We ran r2SCAN on Sr substituting for Ca (18-fold site) in CaPt3PdB [P6/mmm] (16.7% Sr) and found that its a-axis length is 5.460 Å, its unit-cell edge length c is 7.572 Å, its doped-site bond distance d_avg, averaged over the 18 nearest neighbours is 3.149 Å and its ΔV/V (per-atom volumes) is 0.581 %.
When Nb3WC4 [R-3m] is calculated with WC, the density of states N(E) averaged over approximately E_F ± 0.2 eV is 0.371 states/eV per atom.
When Ga_Zn (next to 3 In and 6 La) in LaZnIn [P31m] (1 of 9 replaced) is calculated with r2SCAN, the density of states N(E) averaged over approximately E_F ± 0.4 eV is 0.617 states/eV per atom.
When P substituting for O (2-fold site) in RbIO3 [Pmn21] (1 in 24) is calculated with PBEsol, the net spin magnetic moment per cell is 1 μ_B and the highest spin magnetic moment among all atomic sites is 0.475 μ_B.
When TiCr2Te6 [C2/m] is calculated with rVV10, the average distance from Te to its 3 nearest neighbors is 2.750 Å.
When the (010) CuHgInTe3 surface [Cm] (8.9 Å slab) is calculated with HISS, the IP is 5.51 eV.
We ran PBEsol on Ba_Sr in Sr2AuCu3Sn4 [C222] (1 of 6 replaced) and found that its ΔE_sub is -0.05 eV.
We ran PBEsol on Zn_Pd (12-fold site) in Pd7SnP2 [Fmmm] (1 of 21 replaced) and found that its density of states N(E) averaged over approximately E_F ± 0.4 eV is 0.471 states/eV per atom.